Simulation summary

formula; symmetry; case; theory; remark; result
zinc germanium nitride; P6̄m2, No. 187; at a pressure of 1 GPa; PW91; -; electronic DOS in a window of about ±0.2 eV centered on the Fermi energy 0.384 states/eV per atom
PbGe₂C; R3m, No. 160; (112̄0) plane strained biaxially by -1.6%; LAK; -; electronic DOS in a window of about ±0.2 eV centered on the Fermi energy 0.056 states/eV per atom
MnS2; Pnnm; -; DFT-r2SCAN; "not the ground state; doubtful"; "electronic DOS in a window of about ±0.2 eV centered on the Fermi energy 0.265 states/eV per atom; spin polarisation near the Fermi level -87.18 %"
LaTe3; Cmcm; +2% uniaxial strain along [010], other dimensions held; PBE+D3(BJ); -; "electronic DOS in a window of about ±0.2 eV centered on the Fermi energy 0.232 states/eV per atom; total energy per atom referenced to zero strain 2.005 meV/atom; uniaxial stress σ (positive in tension) 1.024 GPa"
FeRuBi₂O₆; R3, No. 146; [0001] axis strained uniaxially by +2.4%; DFT-r2SCAN; -; "electronic DOS in a window of about ±0.2 eV centered on the Fermi energy 0.593 states/eV per atom; spin polarisation near the Fermi level 3.15 %; largest local spin magnetic moment μ_spin 3.924 Bohr magnetons"
CdSnTe₂; R3̄m, No. 166; -; DFT-r2SCAN; -; "electronic DOS in a window of about ±0.2 eV centered on the Fermi energy 0.215 states/eV per atom; average vF 6.028 10⁵ m/s"
Ni₄SiV₃; Pm, No. 6; -; DFT-PBEsol; -; "electronic DOS in a window of about ±0.2 eV centered on the Fermi energy 1.147 states/eV per atom; spin polarisation near the Fermi level -6.49 %; largest local spin magnetic moment μ_spin 0.469 Bohr magnetons"
ZnPdSrGe₂; I4̄m2, No. 119; [100] axis strained uniaxially by -1.5%; DFT-PBE; doubtful; "electronic DOS in a window of about ±0.2 eV centered on the Fermi energy 0.347 states/eV per atom; total energy per atom referenced to zero strain 1.488 meV/atom"
C54 TiSi2; Fddd; +0.5% biaxial strain in the (001) plane; DFT-PBEsol; -; electronic DOS in a window of about ±0.2 eV centered on the Fermi energy 0.373 states/eV per atom
AlBSb₂; P3̄m1, No. 164; -; PBE+D3(BJ); -; electronic DOS in a window of about ±0.2 eV centered on the Fermi energy 0.390 states/eV per atom
ReMoSe₄; -; nanosheet, uniaxially strained in-plane by +0.8%, normal to a shortest lattice vector; DFT-PBEsol; -; electronic DOS in a window of about ±0.2 eV centered on the Fermi energy 0.472 states/eV per atom
BiPb; P6̄m2, No. 187; -; WC; -; "electronic DOS in a window of about ±0.2 eV centered on the Fermi energy 0.588 states/eV per atom; average vF 10.91 10⁵ m/s"
Ge₄Si₃C₃; R3m, No. 160; -; GFN1-xTB (tight binding); -; electronic DOS in a window of about ±0.2 eV centered on the Fermi energy 0.404 states/eV per atom
Al₂Co₄NbTi; R3̄m, No. 166; -; DFT-r2SCAN; -; "electronic DOS in a window of about ±0.2 eV centered on the Fermi energy 0.360 states/eV per atom; spin polarisation near the Fermi level 99.81 %; largest local spin magnetic moment μ_spin 1.078 Bohr magnetons"
sodium iron arsenide; P4/nmm, No. 129; +2% [001] uniaxial strain, lateral dimensions fixed; revPBE; doubtful; electronic DOS in a window of about ±0.2 eV centered on the Fermi energy 0.515 states/eV per atom
B₄N₃P; Pmm2, No. 25; [010] axis strained uniaxially by +3.6%; DFT-PBEsol; -; "electronic DOS in a window of about ±0.2 eV centered on the Fermi energy 0.022 states/eV per atom; total energy per atom referenced to zero strain 16.74 meV/atom; uniaxial stress σ (positive in tension) 20.11 GPa"